Formula  Space group  Theory  Polycrystalline longitudinal elastic wave velocity vl [km/s]  Transverse elastic wave velocity in the polycrystal [km/s]  Elastic Debye temperature θD [K]
CaMgIn2  Fm-3m  DFT-LDA  3.791  2.020  234.7
Fr2Li2Hg2TeSe3  C2  GGA-PBEsol  2.457  1.400  149.9
antiperovskite Sr3NSb  Pm-3m  PET-OMAD-S (machine-learned potential)  4.716  2.996  326.9
In3Ga  Pm-3m  PET-OMAD-S (machine-learned potential)  2.759  0.948  111.6